DFT results

CdF2, sheet by PW91 (remark: doubtful) -> hole eff. mass (directional harmonic avg.) 2.093 m_e
AlGaN2 (Cm) by LDA -> hole eff. mass (directional harmonic avg.) 0.606 m_e
orthorhombic BiO<sub>6</sub>Sr<sub>2</sub>Ta (Pmm2) by vdW-DF2 (remark: doubtful) -> hole eff. mass (directional harmonic avg.) 1.122 m_e
trigonal AlB<sub>3</sub>N<sub>2</sub>P<sub>2</sub> (P3m1) by r²SCAN -> hole eff. mass (directional harmonic avg.) 0.360 m_e
tetragonal Al<sub>2</sub>O<sub>6</sub>PbTi (P4/mmm) by GGA-PBEsol (remark: doubtful) -> hole eff. mass (directional harmonic avg.) 2.254 m_e
monoclinic GeO<sub>7</sub>SiY<sub>2</sub> (Cm), +1.5% uniaxial strain along [001] by GGA-PBE (remark: doubtful) -> hole eff. mass (directional harmonic avg.) 3.485 m_e
Cu8O3S (P-42m) by GGA-PBE -> hole eff. mass (directional harmonic avg.) 0.353 m_e
Na2Mg3Te4 (P-43m) by WC -> hole eff. mass (directional harmonic avg.) 0.501 m_e
orthorhombic InN<sub>2</sub>Sc (Pmmm) by revPBE (remark: doubtful) -> hole eff. mass (directional harmonic avg.) 0.554 m_e
monoclinic Al<sub>5</sub>As<sub>2</sub>PSb<sub>2</sub> (Cm) by mBJ -> hole eff. mass (directional harmonic avg.) 0.371 m_e
tetragonal water (H<sub>2</sub>O) (P4<sub>2</sub>nm) by rev-vdW-DF2 (remark: doubtful) -> hole eff. mass (directional harmonic avg.) 2.351 m_e
monoclinic B<sub>2</sub>In<sub>3</sub>N<sub>6</sub>Sc (Cm) by BLYP -> hole eff. mass (directional harmonic avg.) 0.370 m_e
orthorhombic MgO<sub>6</sub>Zn<sub>5</sub> (C222) by GGA-PBEsol -> hole eff. mass (directional harmonic avg.) 0.523 m_e
orthorhombic BrCl<sub>5</sub>Na<sub>6</sub> (Cmmm), -1.5% biaxial strain in the (010) plane, other dimensions held by r²SCAN -> hole eff. mass (directional harmonic avg.) 1.376 m_e
orthorhombic indium(I) iodide (InI) (Cmcm), -1.6% uniaxial strain along [010] by r2SCAN+D3(BJ) -> hole eff. mass (directional harmonic avg.) 0.264 m_e
monoclinic NaSb (P2<sub>1</sub>/c), -2.4% biaxial strain in the (100) plane, other dimensions held by r2SCAN+rVV10 -> hole eff. mass (directional harmonic avg.) 0.734 m_e
orthorhombic O<sub>6</sub>Si<sub>2</sub>Zr (C222), +2% uniaxial strain along [100] by GGA-PBE (remark: doubtful) -> hole eff. mass (directional harmonic avg.) 2.442 m_e
cubic zirconium silicate (ZrSiO<sub>4</sub>) (F-43m), on the lattice of GeSiO4 by GGA-PBE (remark: doubtful) -> hole eff. mass (directional harmonic avg.) 2.886 m_e
InAl3P2As2 (P3m1), on the lattice of GaAl3P2As2 by GGA-PBEsol -> hole eff. mass (directional harmonic avg.) 0.276 m_e
orthorhombic bromine trifluoride (BrF<sub>3</sub>) (Cmc2<sub>1</sub>), +1% biaxial strain in the (001) plane by r2SCAN+D3(BJ) -> hole eff. mass (directional harmonic avg.) 2.121 m_e
monoclinic Al<sub>2</sub>N<sub>3</sub>Sc (Cm) by GGA-PBE (remark: doubtful) -> hole eff. mass (directional harmonic avg.) 3.175 m_e
tetragonal calcium manganite (CaMnO<sub>3</sub>) (I4/mcm) by vdW-DF-cx (remark: doubtful) -> hole eff. mass (directional harmonic avg.) 2.652 m_e
hexagonal Mo<sub>3</sub>S<sub>6</sub>Se<sub>2</sub>W (P-6m2), +1.5% uniaxial strain along [11-20] by PBE+D3(BJ) -> hole eff. mass (directional harmonic avg.) 0.753 m_e, energy relative to the unstrained structure 2.429 meV atom⁻¹, uniaxial stress (tension positive) 3.012 GPa
hexagonal Ca<sub>2</sub>H<sub>3</sub>O<sub>6</sub>P (P-62m) by LDA (remark: doubtful) -> hole eff. mass (directional harmonic avg.) 1.202 m_e